DFT results

Within rev-vdW-DF2//r2SCAN+rVV10, F adsorbed on clean Al(110), coverage 1.1 nm⁻² (0.90 nm² slab cell) (remark: r2SCAN+rVV10 missed its lab check on level shifts) is found to have an electron work function of 4.75 eV and a work function change relative to the unmodified surface of 0.49 eV.
Within RPBE on rescaled r2SCAN geometries, a substrate-free layer, 0.67 nm thick, parallel to the (110) plane of Mo in Im-3m (3 atomic layers thick, top surface covered by an ordered chlorine overlayer at 7.1 atoms nm⁻²) (remark: this method missed its lab check on elements' work functions) is found to have a mean work function φ (upper and lower surfaces) of 4.45 eV.
Within r2SCAN+rVV10, pseudomorphic W on Au(100) (2 monolayers) (remark: a stack has a lower form in a 2×2 cell) is found to have an electron work function of 4.72 eV, a shortest distance between the first layer and substrate Au atoms of 2.84 angstrom, a Bader atomic charge averaged over the first layer of 0.48 e, an absolute value of the Hirshfeld-projected spin moment per atom, top layer of 0.00 μ_B and a d-band center of the top layer relative to the Fermi level of 0.01 eV.
Within rev-vdW-DF2//r2SCAN+rVV10, initially bare W(110), after adsorbing 10.6 H per nm² (0.85 nm² cell) (remark: r2SCAN+rVV10 missed its lab check on level shifts) is found to have an electron work function of 4.74 eV and a work function change relative to the unmodified surface of -0.26 eV.